Calculations on Fe3CoIr2Si2 (P-4m2) with r²SCAN yield a ΔHf of -0.40 eV per atom.

Calculations on Y2Pt3Zn (R-3m) with r²SCAN yield a ΔHf of -1.09 eV per atom.

Calculations on FeS2O6F2 (C2) with r2SCAN+U yield a ΔHf of -1.69 eV per atom.

With r2SCAN+U, we obtain for Cs2NiO3 (C2/m) a ΔHf of -1.18 eV per atom.

Experimentally, SrC2 (I4/mmm) has a formation enthalpy of -84.5 kJ/mol (tetragonal, 298 K). With r²SCAN, we obtain for tetragonal strontium carbide a ΔHf of -0.14 eV per atom.

With r²SCAN, we obtain for Cs2NaLaP2 (Ibam) a ΔHf of -0.85 eV per atom.

Calculations on MnCr2O6 (P42/mnm) with r²SCAN yield a ΔHf of -2.11 eV per atom.

Calculations on LaB2C2 (P4/mbm) with r²SCAN yield a ΔHf of -0.53 eV per atom.

Calculations on Li3CaSiN3 (C2/m) with r²SCAN yield a ΔHf of -1.06 eV per atom.

Calculations on MnCo3NiAl3 (R-3m) with GGA-PBE yield a ΔHf of -0.47 eV per atom.

Calculations on TiAgZn (P63/mmc) with r²SCAN yield a ΔHf of -0.06 eV per atom.

With r2SCAN+U, we obtain for Li2MnFeO4 (P2/m) a ΔHf of -2.02 eV per atom.

With r²SCAN, we obtain for IrCu3H6 (P-31c) a ΔHf of 0.05 eV per atom.

In experiments on CoS (α), the formation enthalpy is -19.8 kcal/mol (298 K). Calculations on CoS (F-43m) with r2SCAN+rVV10 yield a ΔHf of -0.49 eV per atom.

With r2SCAN+rVV10, we obtain for NaBiMn2O6 (R3) a ΔHf of -1.88 eV per atom.

With r2SCAN+rVV10, we obtain for RhPSe (Pca21) a ΔHf of -0.77 eV per atom.